{"compound": "rutile-type molybdenum(IV) oxide", "system": "(001) surface, film 6.7 angstroms in thickness", "method": "LDA (VWN)", "density of states within about 0.2 eV of the Fermi level [states/eV per atom]": 0.241}
{"compound": "potassium bisulfide", "space_group": "P2₁/m", "system": "(010) surface, film 12.2 angstroms in thickness", "method": "revPBE", "ionization potential [eV]": 4.81}
{"compound": "AgAuSn", "space_group": "I4mm", "system": "(100) surface, film 3.7 angstroms in thickness", "method": "revPBE", "remark": "doubtful", "density of states within about 0.2 eV of the Fermi level [states/eV per atom]": 0.625}
{"compound": "tungsten(IV) sulfide", "system": "2D form", "method": "PBE", "electron affinity [eV]": 3.91}
{"compound": "PbSiC₂", "space_group": "R3m", "method": "PBEsol", "energy of formation [eV per atom]": 0.83}
{"compound": "dimanganese phosphide", "space_group": "P6̄2m", "system": "(101̄0) surface, film 20.8 angstroms in thickness", "method": "r2SCAN", "remark": "doubtful", "work function [eV]": 4.10}
{"compound": "La₂Pd₅Au₅", "space_group": "P3̄m1", "system": "neutral vacant lanthanum site (VLa), periodic cell with 36 atoms", "method": "PBE", "mean outward shift of the defect site's first shell of neighbours [Å]": -0.037, "largest shift of a host atom [Å]": 0.595}
{"compound": "CsLuS₂", "space_group": "R3̄m", "system": "(112̄0) surface, film 8.1 angstroms in thickness", "method": "HSE06@PBE", "ionization potential [eV]": 4.93}
{"compound": "NbAlMo", "space_group": "P3m1", "system": "(112̄0) surface, film 11.3 angstroms in thickness", "method": "PET-MAD-S 1.6 (machine-learned potential)", "surface energy [J/m²]": 2.40}
{"compound": "CoPtPdNi", "space_group": "P4mm", "method": "PBEsol", "energy of formation [eV per atom]": -0.03}
{"compound": "rock-salt HfN", "space_group": "Fm-3m", "system": "(001) surface, 15.9 Å film", "method": "r2SCAN", "density of states within about 0.2 eV of the Fermi level [states/eV per atom]": 0.313}
{"compound": "palladium", "method": "PBEsol", "lattice constant a [Å]": 3.874, "expt.": "a = 3.891 Å"}
{"compound": "AlGa₅As₆", "space_group": "P31m", "method": "MS2", "volume [Å³ per atom]": 23.0}
{"compound": "thorite (thorium(IV) silicate)", "system": "(110) surface, film 5.0 angstroms in thickness", "method": "r2SCAN", "surface energy [J/m²]": 1.24}
{"compound": "IrPtAl2", "space_group": "P4/mmm", "method": "PBE", "lattice constant a [Å]": 2.898, "lattice constant c [Å]": 6.805}
{"compound": "ScAl₅N₆", "space_group": "R3", "system": "carbon substitutional on nitrogen (CN) (site 4 of 4), substituted fraction x = 1/12", "method": "HSE03", "calculated widest gap near the Fermi level [eV]": 3.321, "calculated gap between filled and empty levels [eV]": 0.617, "net spin moment of the cell [μB]": 1, "largest spin moment on one atom [μB]": 0.281}
{"compound": "CdZnSSe", "space_group": "Pmm2", "system": "Al substituting for Cd, 1 in 8", "method": "PBE", "lattice constant a [Å]": 4.086, "lattice constant b [Å]": 4.118, "lattice constant c [Å]": 5.839, "mean distance from the doped site to its 4 nearest neighbours [Å]": 2.389, "change in volume per atom [%]": -0.077}
{"compound": "hafnium(IV) selenide", "system": "2D form", "method": "PW91", "electron affinity [eV]": 5.02}
{"compound": "InAlSTe₂", "system": "2D form", "method": "PBEsol", "density of states within about 0.4 eV of the Fermi level [states/eV per atom]": 0.302}
{"compound": "BiSbS₃", "space_group": "R3m", "system": "2D form, number of layers: 1", "method": "HSE06@PBE", "calculated smallest direct gap [eV]": 1.704}
{"compound": "TiO2(B)", "space_group": "C2/m", "system": "(110) surface, 10.6 Å film", "method": "r2SCAN", "calculated band gap [eV]": 3.19, "expt.": "TiO2 (TiO2 (B), C2/m): band gap 3.0 eV (n-type)"}
{"compound": "gray antimony (Sb)", "system": "(0001) surface, film 11.0 angstroms in thickness", "method": "PBEsol", "surface energy [J/m²]": 0.28}
{"compound": "PdNiGe₂", "space_group": "Pmn2₁", "system": "(100) surface, film 5.3 angstroms in thickness", "method": "LDA", "work function [eV]": 4.53}
{"compound": "LiI₃O₈", "space_group": "P4̄", "method": "r2SCAN", "volume [Å³ per atom]": 14.8}